Computed values

[r²SCAN] monoclinic CeSm2YN4 (P2/m): μ_Ce (excl. Sm 4f moments) = 0.40 Bohr magnetons